With hybrid DFT (HSE06), we obtain for iron at the gallium position complexed with a nitrogen interstitial (Fe_Ga–N_i) in GaN (charge -1, spin 3/2, about Cs symmetry, nucleus: Ga with 4 N at 1.92 to 1.96 Å, 3.06 Å from the atom with the most spin, mean of 2 alike) a nuclear quadrupole coupling constant (NQCC) of gallium-69 of -11.4 MHz, a quadrupolar asymmetry parameter ηQ of 0.38, an integrated spin magnetization in the atom's Voronoi volume of 0.006 electrons, a PAW-sphere s spin population of the atom of 0.001 electrons, a Np↑ − Np↓ in the atom's PAW sphere of 0.002 electrons and a d-projected spin magnetization within the atom's PAW sphere of 0.002 electrons.